aqueous Ge(OH)F2-OSiH3 + HF reaction (Ge–O cleavage, SiGe oxide cluster model), plus 3 explicit H2O, etchant conc. 1 M, proceeding associatively | ωB97M-V/C-PCM//B3LYP-D4 (remark: this method missed its lab check) | G(TS1) − ΣG(isolated reactants) at 25 °C (Ge–F bond formation and 2 H transfers) 26.7 kJ/mol | ΔG of the first intermediate (adduct) vs. separated reactants at 25 °C -3.5 kJ/mol | free energy of the Ge–O bond-forming/H-transfer transition state TS2 at 25 °C relative to the reactants at infinite separation 4.5 kJ/mol | ΔG of the second intermediate vs. separated reactants (adduct, 25 °C) -27.6 kJ/mol | Gibbs free energy of TS3 (2 H transfers) relative to the separated reactants at 25 °C -5.5 kJ/mol | Gibbs energy of the third reaction intermediate (adduct) minus the summed Gibbs energies of the individual reactants at 25 °C -13.0 kJ/mol
the aqueous cleavage of the Si-C bond of SiF3-C6H5 (a cluster model of a low-k film, as made or after a plasma) by OH⁻, 3 further explicit waters, etchant at 1 mol/L, associative path | ωB97M-V/C-PCM//B3LYP-D4 (remark: this method missed its lab check; no saddle was found, so a constrained structure stands in for it) | first transition-state free energy with respect to infinitely separated reactants (silicon–oxygen bond formation and hydrogen transfer, 25 °C) 41.0 kJ/mol
the aqueous cleavage of the Si-Si bond of SiF3-Si(OH)3 (a cluster model of silicon) by F⁻, 3 further explicit waters, etchant at 1 mol/L, associative path | ωB97M-V/C-PCM//B3LYP-D4 (remark: this method missed its lab check) | Gibbs free energy of the first transition state (Si-F bond formation) relative to the separated reactants at 25 °C 0.4 kJ/mol | ΔG of the first intermediate (adduct) vs. separated reactants at 25 °C -42.4 kJ/mol | free energy of the Si–O bond-forming/H-transfer transition state TS2 at 25 °C relative to the reactants at infinite separation 24.6 kJ/mol | ΔG of the second intermediate vs. separated reactants (adduct, 25 °C) 21.9 kJ/mol | TS3 Gibbs energy relative to the reactant asymptote, Si-Si bond rupture, 25 °C 48.0 kJ/mol | ΔG(INT3) vs. separated reactants (bond broken, new group on the center, 25 °C) 19.4 kJ/mol
rupture of the silicon-silicon bond in SiH(OSiH3)(SiH3)-SiH3 (a molecular model of native oxide on Si) on attack by the NH2O⁻ ion in water, plus 3 explicit H2O, etchant conc. 1 M, proceeding associatively | ωB97M-V/C-PCM//B3LYP-D4 (remark: this method missed its lab check) | first transition-state free energy with respect to infinitely separated reactants (silicon–oxygen bond formation and hydrogen transfer, 25 °C) 13.1 kJ/mol | ΔG of the first intermediate (adduct) vs. separated reactants at 25 °C -25.1 kJ/mol | G(TS2) − G(separated reactants) for the Si–Si bond-breaking step at 25 °C 20.9 kJ/mol | Gibbs free energy change at 25 °C from the separated reactants to the second intermediate, with the bond broken and a new group bonded to the central atom -2.6 kJ/mol | Gibbs energy ΔG of transition state 3 (hydrogen transfer step) with respect to infinitely separated reactants at 25 °C 23.1 kJ/mol | free energy of the product complex with respect to the isolated reactants at 25 °C -122.3 kJ/mol
the aqueous oxidation of the Si-H bond of SiH(SiH3)2-H (a cluster model of silicon) by H2O2, 4 further explicit waters, etchant at 1 mol/L, multistep oxidation | PBE0-D3(BJ)/SMD//B3LYP-D4 (remark: this method missed its lab check; in ωB97M-V/SMD it lies below a neighboring minimum, so is no barrier from that side) | G(TS1) − ΣG(isolated reactants) at 25 °C (Si–O bond formation and 2 H transfers) 89.0 kJ/mol
the aqueous cleavage of the Si-Si bond of SiH(OH)-Si on an edge of a ten-atom cage cut from silicon and capped with H, as on a (100) face (a cluster model of silicon) by water (helped by H3PO4), 3 further explicit waters, etchant at 1 mol/L, associative path | LC-ωPBE-D3(BJ)/SMD//B3LYP-D4 (remark: this method missed its lab check; in ωB97M-V/SMD it lies below a neighboring minimum, so is no barrier from that side) | G(TS1) − ΣG(isolated reactants) at 25 °C (Si–O bond formation and 2 H transfers) 84.2 kJ/mol
the aqueous cleavage of the Si-Br bond of Si(SiH3)3-Br (a cluster model of silicon after a halogen's etch) by F⁻, 2 further explicit waters, etchant at 1 mol/L, associative path | ωB97M-V/SMD//B3LYP-D4 (remark: this method missed its lab check; no saddle was found, so a constrained structure stands in for it; in ωB97M-V/SMD it lies below a neighboring minimum, so is no barrier from that side) | Gibbs free energy of the first transition state (Si-F bond formation) relative to the separated reactants at 25 °C 23.5 kJ/mol
Si-Cl cleavage reaction between the HF2⁻ anion and halogen-etched silicon in aqueous media (cluster model: Si(SiH3)3-Cl), plus 4 explicit H2O, etchant conc. 1 M, proceeding associatively | ωB97M-V/SMD//B3LYP-D4 (remark: this method missed its lab check; no saddle was found, so a constrained structure stands in for it) | Gibbs free energy of the first transition state (Si-F bond formation) relative to the separated reactants at 25 °C 20.5 kJ/mol | Gibbs free energy change ΔG on going from the separated reactants to the second TS (Si–Cl scission) at 25 °C -13.9 kJ/mol
the aqueous cleavage of the Si-H bond of SiF3-H by water (helped by NH3), 3 further explicit waters, etchant at 1 mol/L, associative path | DLPNO-CCSD(T)/CBS//B3LYP-D4 plus ωB97M-V/SMD solvation (remark: this method missed its lab check; no saddle was found, so a constrained structure stands in for it; in ωB97M-V/SMD it lies below a neighboring minimum, so is no barrier from that side) | G(TS1) − ΣG(isolated reactants) at 25 °C (Si–O bond formation and 2 H transfers) 34.9 kJ/mol
wet chemical oxidation of the Si-Si bond in silicon (cluster model SiH(SiH3)2-SiH3) by aqueous HO2⁻, +1 explicit H2O, [etchant] = 1 M, multi-step oxidation mechanism | ωB97M-V/C-PCM//B3LYP-D4 (remark: this method missed its lab check; in ωB97M-V/SMD it lies below a neighboring minimum, so is no barrier from that side; with so few waters the separated reactants lie too high, so the etchant seems too reactive) | Gibbs free energy of the first transition state (Si-O bond formation) relative to the separated reactants at 25 °C 14.5 kJ/mol
hydrolytic cleavage in water of the silicon–fluorine bond on a halogen-etched silicon surface modeled as a Si(SiH3)3–F cluster, in neat water with 6 additional explicit waters, associative route | ωB97M-V/SMD//B3LYP-D4 (remark: this method missed its lab check; in ωB97M-V/SMD it lies below a neighboring minimum, so is no barrier from that side) | first transition-state free energy with respect to infinitely separated reactants (silicon–oxygen bond formation and hydrogen transfer, 25 °C) 52.3 kJ/mol
aqueous cleavage of the Si-Si bond of SiF3-SiH2PH2 (a cluster model of phosphorus-doped silicon) by F⁻, plus 3 explicit H2O, etchant conc. 1 M, proceeding associatively | ωB97M-V/C-PCM//B3LYP-D4 (remark: this method missed its lab check; no saddle was found, so a constrained structure stands in for it) | Gibbs free energy of the first transition state (Si-F bond formation) relative to the separated reactants at 25 °C 34.0 kJ/mol